First-principles data

compound & system & functional & remark & result \\
\hline
borophosphosilicate glass with a 3:2:14 molar ratio of boron to phosphorus to silicon (model composition Si28B6P4O75) & reaction B-O + HBr → B-Br + H-O of one molecule with one B-O bond, reacted state of one typical bond of 1.38 Å, first shell of 3 O around the attacked B and 1 B + 1 P around the departing O, whose bond angle is 142° & r²SCAN+rVV10 & the glass is a bond-switching model & Bader effective charge of the B being attacked 2.25 e; net Bader charge on the departing O -1.45 e; Bader effective charge of the Br atom originating from the molecule -0.61 e; partial charge (Bader) on the transferred H 0.68 e \\
amorphous Si28B24N54C8H10 cell representing SiBCN with 8 at.% H & reaction B-C + HBr → B-Br + H-C of one molecule with one B-C bond, at one 1.61 Å bond picked for a low transition state and for a low product, with the attacked B bonded to 2 N and 1 C, and the leaving C to 4 B at angles of 109°, 111° and 118° to the bond, at the transition state & r²SCAN+rVV10 & the glass is a bond-switching model & Bader effective charge of the B being attacked 1.96 e; net Bader charge on the departing C -2.03 e; Bader effective charge of the Br atom originating from the molecule -0.32 e; partial charge (Bader) on the transferred H 0.13 e \\
amorphous sp² network of BN & reaction B-N + H2S → B-SH + H-N of one molecule with one B-N bond, product, from one representative scissile bond (1.51 Å) with the attacked B centre bound to 3 N and the leaving-group N bound to 3 B at 102° and 125° to the scissile bond & r²SCAN+rVV10 & the glass is a bond-switching model; other bonds change too & Bader effective charge of the B being attacked 2.12 e; net Bader charge on the departing N -1.95 e; Bader effective charge of the S atom originating from the molecule -0.58 e; partial charge (Bader) on the transferred H 0.46 e \\